compound; space group; case; functional; result
hexagonal Ti3Mo2C3N2; P63/mmc; -; r2SCAN, at 300 K with vibrations; V(300 K) from r2SCAN with phonon contributions 9.99 Å3/atom
monoclinic Li2AlV3S8; C2/m; -; r²SCAN; "calculated density 3.05 g/cm^3; cohesive energy 4.37 eV per atom; density of states at the Fermi level 0.223 per eV per atom"
orthorhombic Co3(AsO4)2; Amm2; -; r2SCAN+U; net magnetization 0.00 μB per atom
orthorhombic ZrRh4Ir; Cmmm; (0 1 0) face; r²SCAN; γ_surf 2.27 J/m²
orthorhombic Zr2MnB6; Pbam; -; r²SCAN; formation enthalpy -0.81 eV per atom
monoclinic SrAcFePaO6; Pc; -; r2SCAN+U; "calculated density 7.78 g/cm^3; formation energy ΔEcp relative to the most competing phases 78 meV per atom"
monoclinic LaNi2O3(NO2); P21; -; r2SCAN+U; formation enthalpy -1.65 eV per atom
rhombohedral ScInTe2; R-3m; -; r2SCAN+rVV10; "shear modulus 24 GPa; Young's modulus (Y) 60 GPa"
orthorhombic La2AlWN5; Ima2; -; r²SCAN; "calculated density 7.58 g/cm^3; formation energy ΔEcp relative to the most competing phases 119 meV per atom; cohesive energy 6.16 eV per atom"
tetragonal BaMnNi3ZnGaGeAs; P4/nmm; -; r²SCAN; "calculated density 6.96 g/cm^3; formation energy ΔEcp relative to the most competing phases 59 meV per atom; cohesive energy 3.88 eV per atom; density of states at the Fermi level 0.44 per eV per atom"
monoclinic Nb2Se5; Pm; -; r2SCAN+rVV10; atomic volume 22.4 Å3/atom
triclinic RhVO4; P-1; -; r²SCAN; net magnetization 0.00 μB per atom